r2SCAN with a full core hole run on a-InGaZnO4 at a low density of 5.24 g/cm³, O atom (neighbours In at 2.13 Å (which has 5 O), In at 2.15 Å (6 O), In at 2.16 Å (6 O)), pristine structure from quench run 2, 1 eV line broadening, absolute energy scale set by the measured peak of ZnO (remark: such values missed their lab check; a learned potential made the glass) finished: E_onset (O K-edge, σ = 0.25 Mb) = 531.37 eV, absorption-weighted mean photon energy ⟨E⟩ at the O K edge from 528 to 548 eV = 538.18 eV, X-ray absorption peak energy Ep (O K edge, 1st of 3 peaks) = 533.3 eV, E_peak (O K-edge XAS, 2nd of 3 peaks) = 538.2 eV, O K-edge XAS peak energy E_peak (3rd of 3) = 544.2 eV